DFT results

transition-state theory on rev-vdW-DF2//r2SCAN+rVV10 gives the reaction N-H* + Hf(NEtMe)4 → N-Hf(NEtMe)3* + HNEtMe (Hf(NEtMe)4 = tetrakis(ethylmethylamido)hafnium) on amorphous Si3N4 with 4.3 F and 4.3 NH per nm² (1.16 nm² cell, gas at 10 Pa) (remark: this method missed its lab check on sticking probabilities; crowded by its periodic images; its edge-sharing tetrahedra may be unusually reactive; one patch of a glass that a learned potential made; the slab has a lower form; with estimated vibrations) an Arrhenius activation energy of the reaction from the adsorbed state at 250 °C of 0.47 eV, a log10 of the first-order rate constant for reaction of the adsorbed species, in s⁻¹, at 250 °C of 9.0, a log10 of the rate constant of the reverse reaction in s⁻¹ at 250 °C of 4.6 and a log10 of the reaction probability at 250 °C of -3.6. transition-state theory on ωB97M-V//r2SCAN+rVV10 gives the reaction C4H11O3Si* + H2 → Si(nBu)(OH)3 + H* at a full inhibitor layer of butyltrihydroxysilane (bound by Si(nBu)(OH)3 + OH* → SiC4H11O3* + H2O; 3.6 per nm²) on a-Al2O3 with an OH site density of 7.2 sites/nm² (1.11 nm² surface unit cell, gas-phase pressure of 10 Pa) (remark: r2SCAN+rVV10 missed its lab check on layers' densities and losses; one patch of a glass that a learned potential made; the slab has a lower form) an Arrhenius activation energy of the reaction from the adsorbed state at 250 °C of 2.35 eV, a log10 of the first-order rate constant for reaction of the adsorbed species, in s⁻¹, at 250 °C of -13.8, a log10 of the rate constant of the reverse reaction in s⁻¹ at 250 °C of 7.1, a −kB d ln k_des/d(1/T) of the gaseous product at 250 °C of 1.10 eV, a common logarithm of k_des in s⁻¹ for the volatile product at 250 °C of 9.9 and a log10 of the reaction probability at 250 °C of -26.4.